## tetragonal polymorph of Hf0.5Zr0.5O2 (P42/nmc) with titanium replacing 6.25% of the host cations, epitaxially strained to the (111) plane of the polar phase at 0% biaxial strain, in its own lowest-energy orientation, single Hf15Zr15Ti2O64 SQS
PBEsol results
remark: not checked against measurements
minimum pseudocubic lattice parameter: 5.062 Å
intermediate edge length of the pseudocubic cell: 5.066 Å
largest of the three pseudocubic cell lengths: 5.193 Å

## Mg-doped antipolar orthorhombic Pbca ZrO2 with 3.12% Mg on the cation sites and 1.56% charge-compensating O vacancies on the O sites, epitaxially strained to the (001) plane of the polar phase at 0% biaxial strain, in its own lowest-energy orientation, single Zr31MgO63 SQS
LDA results
remark: not checked against measurements
minimum pseudocubic lattice parameter: 4.994 Å
intermediate edge length of the pseudocubic cell: 5.014 Å
largest of the three pseudocubic cell lengths: 5.203 Å

## Sc:ZrO2, tetragonal P42/nmc, 6.25% cation-site substitution with 1.56% compensating and 1.56% additional uncompensated O-site vacancies, σ = 0, single SQS configuration, Zr30Sc2O62
r2SCAN+rVV10 results
remark: not checked against measurements
minimum pseudocubic lattice parameter: 5.076 Å
intermediate edge length of the pseudocubic cell: 5.076 Å
largest of the three pseudocubic cell lengths: 5.175 Å

## antipolar orthorhombic Pbca Hf0.25Zr0.75O2 with 3.12% uncompensated O vacancies on the O sites, σ = 0, single SQS configuration, Zr24Hf8O62
r2SCAN+rVV10 results
remark: not checked against measurements
minimum pseudocubic lattice parameter: 5.024 Å
intermediate edge length of the pseudocubic cell: 5.055 Å
largest of the three pseudocubic cell lengths: 5.250 Å

## antipolar orthorhombic Hf0.5Zr0.5O2 (space group Pbca) in which lanthanum and aluminum substitute for 3.12% and 3.12% of the cations, respectively, and 1.56% of the oxygen sites are left empty to compensate, σ = 0, single SQS configuration, Hf15Zr15LaAlO63
r2SCAN+rVV10 results
remark: not checked against measurements
minimum pseudocubic lattice parameter: 5.012 Å
intermediate edge length of the pseudocubic cell: 5.074 Å
largest of the three pseudocubic cell lengths: 5.233 Å

## tetragonal polymorph of ZrO2 (P42/nmc) with cerium replacing 25% of the host cations, σ = 0, single SQS configuration, Zr24Ce8O64
r2SCAN+rVV10 results
minimum pseudocubic lattice parameter: 5.170 Å
intermediate edge length of the pseudocubic cell: 5.176 Å
largest of the three pseudocubic cell lengths: 5.263 Å

## Ce-doped m-HfO2 (P21/c), 6.25 cat% Ce, epitaxially strained to the (111) plane of the polar phase at -2% biaxial strain, in its own lowest-energy orientation, single Hf30Ce2O64 SQS
r2SCAN results
remark: not checked against measurements; the monoclinic phase is strongly distorted
minimum pseudocubic lattice parameter: 5.053 Å
intermediate edge length of the pseudocubic cell: 5.175 Å
largest of the three pseudocubic cell lengths: 5.376 Å

## charge-compensated Ga-doped tetragonal Hf0.5Zr0.5O2 (P42/nmc) with Ga on 18.8% of cation sites and vacancies on 4.69% of O sites, σ = 0, single SQS configuration, Hf13Zr13Ga6O61
LDA results
remark: not checked against measurements; the tetragonal cell is distorted, and is tetragonal only on average
minimum pseudocubic lattice parameter: 4.988 Å
intermediate edge length of the pseudocubic cell: 5.026 Å
largest of the three pseudocubic cell lengths: 5.107 Å

## monoclinic (P21/c) Hf0.5Zr0.5O2 with Ti on 6.25% of the cation sites, stress-free, one quasi-random Hf15Zr15Ti2O64 cell
LDA results
remark: not checked against measurements
minimum pseudocubic lattice parameter: 5.048 Å
intermediate edge length of the pseudocubic cell: 5.143 Å
largest of the three pseudocubic cell lengths: 5.215 Å

## Ti-doped m-ZrO2 (P21/c), 37.5 cat% Ti, σ = 0, single SQS configuration, Zr20Ti12O64
PBEsol results
remark: not checked against measurements
minimum pseudocubic lattice parameter: 5.007 Å
intermediate edge length of the pseudocubic cell: 5.088 Å
largest of the three pseudocubic cell lengths: 5.225 Å

## monoclinic Hf0.5Zr0.5O2 of space group P21/c doped with Al (12.5% of cation sites) and Ce (6.25% of cation sites), compensated by vacancies on 3.12% of O sites, σ = 0, single SQS configuration, Hf13Zr13Al4Ce2O62
PBEsol results
remark: not checked against measurements
minimum pseudocubic lattice parameter: 5.097 Å
intermediate edge length of the pseudocubic cell: 5.141 Å
largest of the three pseudocubic cell lengths: 5.290 Å

## Ca-doped antipolar orthorhombic Pbca Hf0.5Zr0.5O2 with 6.25% Ca on the cation sites and 3.12% charge-compensating O vacancies on the O sites, σ = 0, single SQS configuration, Hf15Zr15Ca2O62
r2SCAN results
remark: not checked against measurements
minimum pseudocubic lattice parameter: 5.027 Å
intermediate edge length of the pseudocubic cell: 5.119 Å
largest of the three pseudocubic cell lengths: 5.267 Å

## monoclinic (P21/c) ZrO2 with Nd on 6.25% of the cation sites and compensating vacancies on 1.56% of the O sites, stress-free, one quasi-random Zr30Nd2O63 cell
PBEsol results
remark: not checked against measurements
minimum pseudocubic lattice parameter: 5.152 Å
intermediate edge length of the pseudocubic cell: 5.243 Å
largest of the three pseudocubic cell lengths: 5.311 Å

## tetragonal (P42/nmc) ZrO2 with Sr on 3.12% of the cation sites and compensating vacancies on 1.56% of the O sites, clamped to the polar phase's (001) plane at -3% biaxial strain, in its own lowest orientation, one quasi-random Zr31SrO63 cell
PBEsol results
remark: not checked against measurements
minimum pseudocubic lattice parameter: 4.904 Å
intermediate edge length of the pseudocubic cell: 5.109 Å
largest of the three pseudocubic cell lengths: 5.231 Å

## Bi-doped antipolar orthorhombic Pbca Hf0.5Zr0.5O2 with 18.8% Bi on the cation sites and 4.69% charge-compensating O vacancies on the O sites, σ = 0, single SQS configuration, Hf13Zr13Bi6O61
PBEsol results
remark: not checked against measurements
minimum pseudocubic lattice parameter: 5.060 Å
intermediate edge length of the pseudocubic cell: 5.153 Å
largest of the three pseudocubic cell lengths: 5.315 Å

## Ga-doped m-HfO2 (P21/c), 18.8 cat% Ga, with 4.69% compensating O vacancies, σ = 0, single SQS configuration, Hf26Ga6O61
HSE06 results
remark: not checked against measurements
minimum pseudocubic lattice parameter: 5.107 Å
intermediate edge length of the pseudocubic cell: 5.113 Å
largest of the three pseudocubic cell lengths: 5.293 Å